Calculated properties

Calculations on the (010) face of GdSeO₃Cl (Pnma) (10.5 Å film) with PBEsol yield an ionisation energy of 7.2 eV.

Calculations on lead titanium oxide (P2₁/m) with LDA yield a CBM effective mass of 0.83 m_e.

With r2SCAN+SOC, we obtain for a neutral Rh-on-Si antisite in MgRhSi₂ (Cmcm) (32-atom cell) an electronic DOS in a window of about ±0.4 eV centered on the Fermi energy of 0.302 states/eV per atom.

With HSE06, we obtain for a neutral Pd vacancy in ScPdSi (P31m) (27-atom cell) an electronic DOS in a window of about ±0.4 eV centered on the Fermi energy of 0.403 states/eV per atom.

Calculations on Ba₂RuO₂Se₂ (C2/m) with r²SCAN yield a minimum atomic pair distance r_min of 1.927 angstrom.

With HSE06, we obtain for Y substituting for Au in Au (Im-3m) (1 in 32) (remark: doubtful) a substitutional energy of -2.7 eV.

With PBEsol+DMFT, we obtain for LiLa2MoO6 (P21/c) a largest long-lived d-shell local moment in the paramagnetic state of 0.819 μ_B and a largest instantaneous d-shell magnetic moment of 1.620 μ_B.

With PBEsol+U+SOC, we obtain for Cd₄MnS₄Se (I4̄) a maximum spin magnetic moment on a single atom of 4.550 μ_B and a largest magnitude of the atomic orbital moment μ_L of 0.002 μ_B.

Calculations on CaSnGeP2 (R3m) with r2SCAN+rVV10 yield a crystal density of 4.368 g/cc, a mean nearest-neighbour (NN) spacing of 2.658 angstrom, a mean Ge–neighbor distance (3 nearest neighbors) of 2.530 angstrom and a mean Sn–neighbor distance (3 nearest neighbors) of 2.660 angstrom.

With HSE06, we obtain for O substituting for F (7-fold site) in SrAg6F8 (R-3) (1 in 24) (remark: doubtful) a calculated width of the largest electronic gap close to E_F of 1.067 eV.

With HSE06, we obtain for LaPS (Pnma) an E_form of -1.8 eV atom⁻¹.

With optB86b-vdW, we obtain for a Se-on-As substitution (4-fold site) in KCd₂Zn₂As₃ (R3̄m) (1 in 12) a calculated energy gap between occupied and unoccupied states of 0.000 eV.

Calculations on a Ga-on-Sn substitution in a sheet of ZrSnSe₄ (25% Ga) with HSE06 yield an electronic DOS in a window of about ±0.4 eV centered on the Fermi energy of 0.275 states/eV per atom.

Calculations on a Ta-on-Ti substitution in full-Heusler TiNi₂Sn (1 in 8) with PBEsol yield an electronic DOS in a window of about ±0.4 eV centered on the Fermi energy of 0.628 states/eV per atom.

Calculations on the (112̄0) face of CsReCl₆ (R3̄) (4.7 Å film) with r²SCAN yield an electron affinity of 6.2 eV.

With MACE-MPA-0 (machine-learned potential), we obtain for ScTi2Fe3 (P4/mmm) a cell volume per atom of 14 Å3/atom.